crystal	space group	case	functional	remark	result
*MoOCl4 → *MoCl4 + *O on Mo(321) predosed with silicon to 5.4 atoms nm⁻²	-	periodic surface cell of 1.11 square nanometres	harmonic transition-state theory on rev-vdW-DF2	this method missed its lab check on clean surfaces' barriers; it may split as it lands; the barrier may be too high, as the path starts above the reactants' lowest state; may be too fast, as any rise to the separated fragments isn't counted; further bonds break past the saddle	log10 kf(200 °C) in s⁻¹ 7.3; log10 kf(300 °C) in s⁻¹ 8.3; log10 kf(400 °C) in s⁻¹ 9.0
Si substituting for C close to the interface between Al2O3 and 4H-SiC(0001)	-	3.2 Å into 4H-SiC from interface 2 (C face, (000-1), 4H-SiC/Al2O3), site bonded to 4 Si	HSE06	one site in one model; one charge is only metastable; this method missed its lab check	Franck–Condon level for +2 → +1 above the valence band top of 4H-SiC 0.10 eV; reorganization energy in the final charge state, q = +2 → +1 0.28 eV; Franck–Condon level for +1 → +2 above the valence band top of 4H-SiC -0.31 eV; reorganization energy in the final charge state, q = +1 → +2 0.13 eV; mass-weighted displacement ΔQ between charge states +2 and +1 0.8 amu^½ Å
substrate-free SnO2 film (tetragonal rutile, P42/mnm) with (110) orientation and 4 layers of cations	-	2×1 slab, coverage of 4 HF per 43 Å² on each face	r2SCAN+rVV10	not checked against measurements	mean Bader charge qB of surface OH species shared by 2 metal centres -0.60 e
F on S's site in free-standing monolayer GeS (puckered)	-	-	r2SCAN+rVV10	not checked against measurements	neutral formation energy with elemental references F2 gas and α-sulfur -1.26 eV
amorphous Ga-Zn-O with Ga:Zn = 5:1	-	O atom (bonded to 3 Ga; 2.71 Å from the defect) at an O vacancy holding one H (charge -1; as H on metal; the missing O was bonded to 3 Ga; nearest metals Ga at 1.8 Å, Ga at 1.8 Å, Ga at 1.9 Å, Zn at 3.6 Å and Ga at 3.6 Å)	r²SCAN	not checked against measurements; a learned potential made the glass; metals trap two of the electrons; without the cell's charged background, about 0.2 eV higher per unit of positive charge; with the core hole its sign may differ	initial-state ΔBE(O 1s) vs. the O mean in the defect-free film 0.25 eV; initial-state ΔBE(O 1s) vs. the same atom without the defect 0.02 eV
In-Ga-Zn oxide (amorphous, 2:1:2 metal atomic ratio)	-	Zn atom (bonded to 4 O at 1.91 to 2.09 Å), quenched sample no. 7, free of defects	r2SCAN with semicore states	such values missed their lab check; a learned potential made the glass; the sign means little, as η is near 1	⁶⁷Zn NMR quadrupolar coupling parameter C_Q -27.4 MHz
zinc-blende ZnS(110), with one H2S for each top Zn, a third of them split into SH and H	-	gain peak (mostly the S-H stretch of hydrogen-bonded SH2 bonded to Zn; the lower in wavenumber of 2 such) in the infrared difference spectrum (after less before, reacting groups only, field normal to the surface, 20 cm-1 line width) of the step S-H* + MoO2Cl2 → S-MoO2Cl* + HCl, 1.2 nm² cell	r2SCAN+rVV10	the product may have lower forms	wave number (harmonic) 2266 cm-1
the aqueous cleavage of the Sn-O bond of Sn(OH)3-OSn(OH)2CH3 (a cluster model of a tin-oxo resist) by H2O2 (keeping its O-O bond)	-	3 further explicit waters, etchant at 1 mol/L, a path on which the metal first binds the new group	ωB97M-V/C-PCM//B3LYP-D4	this method missed its lab check; the change with temperature is unreliable; the metal has fewer neighbors than in many solids, so may react far more easily than its film; the metal may hold too few waters; ωB97M-V's barriers on metals are below measured ones; forms with a further bridge, which can be much lower, were left out	log10 of the Eyring rate constant per bond (s⁻¹) at 80 °C and 1 M etchant 6.0
the reaction IrCl(CO)3* → Ir(CO)3* + Cl* on Ir(111) precovered with 21.3 B per nm²	-	1.03 nm² cell	rev-vdW-DF2	this method missed its lab check on clean surfaces' barriers; the surface itself rearranges; an adsorbed state may be short-lived; the layer rearranges into a higher form than its reference, and a lower one may exist; the search may have missed a lower arrangement of the layer; no saddle, as the path falls straight to the products	forward barrier on the proposed reaction coordinate, measured from the adsorbed reactant 0.08 eV
H_i near the SiO2/Si0.75Ge0.25(110) interface, Si0.75Ge0.25 coherently strained to Si	-	amorphous SiO2 layer, 0.4 Å away from interface 1, bonded to 1 silicon atom(s) when the charge is +1 and 1 when it is -1	r²SCAN	one site in one model; its rebonding leaves an atom further out short of a bond; the same calculation in HSE06 missed its lab check	effective correlation energy U (negative for negative-U behavior), charge state 0 -0.94 eV
wurtzite GaN	P63mc	B on Ga's site next to F on N's site, charge +1, spin 1/2, about C1 symmetry	r2SCAN on HSE06 geometries	this charge is never the stable one	spin population summed over all B atoms 0.00 electrons; spin population summed over all F atoms 0.12 electrons; spin population summed over all Ga atoms 0.50 electrons; spin population summed over all N atoms 0.38 electrons
zincblende SiGe	-	complex of the Si vacancy and P substituting for Ge (VSi–PGe), ordered compound, not a random alloy, M_tot(q = +1) = 0 μB, M_tot(q = 0) = 1 μB	HISS + one-dimensional multiphonon theory with HSE06 coupling	the carrier changes its orbital on the way; from an extrapolated curve; such values missed their lab check badly, and real capture can be far faster	hole trapping cross-section at 300 K, direct multiphonon mechanism, trap charge 0 before capture 3.9e-14 cm²
an extra Mo atom in amorphous As2Se3	-	charge +2, Fermi level at mid-gap, mean over cells' lowest sites	PBEsol on r2SCAN geometries	not checked against measurements; a learned potential made the glass; the guest binds to a flaw of the glass in some cells	solution energy with respect to elemental bulk Mo -0.03 eV; solution energy (atomic Mo reference) -7.14 eV
4H-SiC	P63mc	S on C's site next to a vacancy of C, on the hexagonal site of C and the quasi-cubic site of C, net spin 0 μB at charge +2 and 1 μB at charge +1	DD-r2SCAN	such barriers missed their lab check, and real ones can be far lower	Marcus barrier height for electron trapping at the defect with charge +2 0.50 eV; classical hole-capture energy barrier from the crossing of the configuration-coordinate curves, initial charge +1 0.62 eV; ΔEb for h⁺ capture (Marcus), initial charge state +1 0.25 eV
bare tetragonal SrTiO3(001), SrO-ended	-	ordered monolayer of the phosphonic acid C8H19O3P (R-PO(OH)2 → RPO3H* + H*, R = octyl, H* on a surface anion)	r2SCAN+rVV10 on rev-vdW-DF2 geometries	not checked against measurements; a small difference, which magnifies errors; at one density or more, protons moved, so the layer isn't quite the equation's product; at one density or more, includes a rearrangement of the surface	incremental reaction energy per added molecule (2.20 → 3.30 nm⁻², negative if exothermic) -2.6 eV
Ir migration in bulk Rh	-	-	RPBE	the same calculation in r2SCAN missed its lab check	substitutional iridium energy relative to the most stable iridium state there 0.00 eV; excess energy of the Ir_Rh–V_Rh defect complex over the most favorable Ir state there 1.67 eV
solid MgO	Fm-3m	etch reaction MgO(s) + 2 CH3SH(g) → Mg(SCH3)2(g) + H2O(g)	HSE06-D3(BJ)//r2SCAN+rVV10	only r2SCAN+rVV10 has a lab check's verdict	net reaction energy per atom removed 3.37 eV
In-Ga-Zn oxide (amorphous, 3:1:1 metal atomic ratio)	-	O atom (bonded to 1 In, 1 Ga and 1 Zn; 2.81 Å from the defect) at an O vacancy holding one H (charge -1; as H on metal; the missing O was bonded to 2 In and 2 Zn; nearest metals Zn at 1.7 Å, In at 1.9 Å, Zn at 2.2 Å, In at 2.4 Å and Zn at 3.3 Å)	r²SCAN	such values missed their lab check; a learned potential made the glass; it may ionize in a larger cell; metals trap two of the electrons, and in HSE06 such forms are almost never as stable as charge +1; the sign means little, as η is near 1	electric quadrupole coupling constant C_Q of the O-17 nucleus 3.01 MHz; η (EFG) 0.91
gaseous GaMe(NEt2)	-	name: (diethylamido)(methyl)gallium	G0W0@ωB97X-D3(BJ)//ωB97X-D3(BJ)	not checked against measurements	ionization energy of occupied level 13, counted from the highest, degenerate levels grouped 19.0 eV; ionization energy of occupied level 14, counted from the highest, degenerate levels grouped 20.4 eV; ionization energy of occupied level 15, counted from the highest, degenerate levels grouped 21.8 eV; ionization energy of occupied level 16, counted from the highest, degenerate levels grouped 22.7 eV; ionization energy of occupied level 17, counted from the highest, degenerate levels grouped 24.3 eV; ionization energy of occupied level 18, counted from the highest, degenerate levels grouped 24.3 eV
bixbyite Y2O3	-	complex of Hf substituting for Y and Al substituting for Y (HfY–AlY), charge 0, spin 1/2, on the Y site with 6 O at a mean 2.28 Å and the Y site with 6 O at a mean 2.28 Å, about C1 symmetry, nucleus: O with 4 Y at 2.23 to 2.31 Å, 4.09 Å from the atom with the most spin	r2SCAN on HSE06 geometries	the sign means little, as η is near 1	electric quadrupole interaction constant eQV_zz/h of O-17 -0.95 MHz
β-Si3N4(0001) functionalized with OH at 6.0/nm² and NH at 6.0/nm²	-	band of the antisymmetric Si-C stretch of CH3 bonded to Si (mixed with the rock of CH3 bonded to Si; one mode per cell) at the reacting site after the step O-H* + SiMe3(NMe2) → O-SiMe3* + HNMe2, slab model with a cell area of 1.5 nm²	PBEsol	not checked against measurements; the product may have lower forms; rough, from few k-points	IIR per cell (in-plane, x + y) 2.6 km/mol
amorphous In-Ga-O with In:Ga = 2:1	-	In atom (bonded to 5 O; 3.60 Å from the defect) at interstitial H (charge -1; as H on metal; nearest metals Ga at 1.6 Å, In at 2.1 Å, In at 2.6 Å, In at 3.2 Å and In at 3.5 Å)	r²SCAN	such values missed their lab check, which had only other elements; a learned potential made the glass; usually not the lowest form at this charge	C_Q (e²qQ/h) of ¹¹⁵In 309 MHz; η (EFG) 0.84
the second transition state in the aqueous cleavage of the In-O bond of In(OH)2(H2O)-OGa(OH)2(H2O) (a cluster model of an oxide of In, Ga, Zn or Sn, such as IGZO or ITO) by H3PO4	-	3 further explicit waters, etchant at 1 mol/L, a path on which the metal first binds the new group; at this point: In-O breaks	ωB97M-V/SMD//B3LYP-D4	-	In-O WBO (bond to leaving group) 0.11; q_IAO(central In) 1.59 e; charge of the departing O atom in the intrinsic atomic orbital basis -0.86 e
V_O near the a-SiO2/β-Ga2O3(010) interface	-	3.1 Å deep in the a-SiO2 layer measured from interface 1, bonded to 2 Si	HSE06	one site in one model; a nearby site is lower; a lower state of another sort isn't counted; this method missed its lab check	charge transition level (CTL) +2/0 with the β-Ga2O3 VBM set to zero 2.11 eV; transition level below conduction band of β-Ga2O3 (+2/0) 2.08 eV; (+2/0) charge transition level above the VBM of amorphous SiO2 2.52 eV; (+2/0) charge transition level below the CBM of amorphous SiO2 4.95 eV